Calculated properties

| Formula | Case | Theory | Remark | Solution energy (taking up rutile TiO2 and giving off monoclinic HfO2) [eV per Ti] |
|---|---|---|---|---|
| a free-standing (101) film of 6 cation layers cut from tetragonal (P42/nmc) Hf0.5Zr0.5O2 | indexed on a 3.6 × 3.6 × 5.2 Å cell, Hf and Zr in alternate planes, with 2 H2O taken up on each face, doped with 1 Ti for Hf per 45 Å² cell, dopants in the outermost cation layer at the face with the higher vacuum level before doping | r2SCAN+rVV10 | not checked against measurements | -0.057 |